Compound; Symmetry; Functional; Strongest infrared line [cm-1]; Strongest infrared line's intensity [km/mol]; Total infrared intensity [km/mol]; Highest polar longitudinal frequency [cm-1]
MgV₄O₁₀; Amm2; r2SCAN+U and HSE06; 543; 4609; 14971; 1121